tetragonal MgZr2Al in P4/mmm; r2SCAN (remark: without LO-TO splitting); highest Γ-point phonon frequency: 299 cm-1
triclinic MgBiSbF12 in P1, biaxially strained by +3% in the (001) plane, cell otherwise fixed; r2SCAN+D3(BJ); lowest q = 0 optical phonon frequency ν_opt (minus sign if imaginary): 67.54 cm-1
NiCu in I41/amd, on the lattice of AuCu; PBEsol+SOC; total magnetic moment per atom: 0.2 μ_B/atom
monoclinic Ge2SnTe4 in C2/m; rev-vdW-DF2; cell volume per atom: 31 A^3/atom
Ga2BAs3 in I-4m2; MS-PBEl; cell volume per atom: 20 A^3/atom
tetragonal Hf2NbInC in P4/mmm; rev-vdW-DF2 (remark: doubtful: it includes the strain energy of another functional's geometry); formation enthalpy: -0.4 eV atom⁻¹
monoclinic HfNbVN3 in Cm; r2SCAN; λ_e-ph: 0.419; electronic MFP λ_e (T = 300 K): 3.135 nm
orthorhombic Hg4BrCl5I2 in Fmm2; rVV10; formation enthalpy: -0.7 eV atom⁻¹